First-principles data

- nickel interstitial in amorphous Al2SiO5, εF = Eg/2, referenced to the VBM: r2SCAN+rVV10 on r2SCAN geometries (remark: not checked against measurements; a learned potential made the glass) charge state with the lowest formation energy 1 e